Computed values

AM05 predicts that YRu (Pm-3m) (-2.25% uniaxial strain along [111], other dimensions held) has a N(E) within ~0.2 eV of E_F of 0.849 states/eV per atom, a ⟨v_F⟩ of 5.578 10⁵ m/s, a strain-induced change in total energy of 5.492 meV/atom and a uniaxial stress σ (positive in tension) of -4.171 GPa.
LDA gives AgLi2IrH6 (P-3m1) (+0.5% biaxial strain in the (0001) plane) a theoretical VBM–CBM gap of 1.80 eV.
PBEsol predicts that CsLuO2 (R-3m) has a minimum optical phonon frequency ω_min at the Γ point (imaginary modes negative) of 49.41 cm^-1.
PBEsol+D3 predicts that CsNa2As (R-3m) has a theoretical minimum vertical band gap of 0.181 eV.
SevenNet-l3i5 (machine-learned potential) gives Mn3Mg3Se2Te4 (Cm) an incompressibility of 38 GPa.
PET-OMAD-S (machine-learned potential) gives ZrTa3Ga2 (Fmm2) a volume of 17.2 Å³/atom.
BEEF-vdW predicts that Co3NiGe4 (Pm) has a N(E) within ~0.2 eV of E_F of 0.468 states/eV per atom.
SevenNet-l3i5 (machine-learned potential) gives PtPd2Zn6 (C2/m) (-2.25% biaxial strain in the (001) plane) a strain-induced change in total energy of 4.589 meV/atom and a direction-averaged in-plane stress σ_ip (positive for tension) of -2.235 GPa.